First-principles data

ωB97M-V//ωB97X-D3(BJ) gives the fragmentation of gaseous NCl$_{2}$Br⁺ to NCl$_{2}$⁺ and a neutral Br atom (remark: not checked against measurements) a dissociation energy at 0 K of 1.64 eV.

rev-vdW-DF2 gives the elementary step CH$_{3}$OH* + * → CH$_{2}$OH* + H* on Rh(211) (remark: not checked against measurements) a reaction energy (each species adsorbed separately) of -0.35 eV.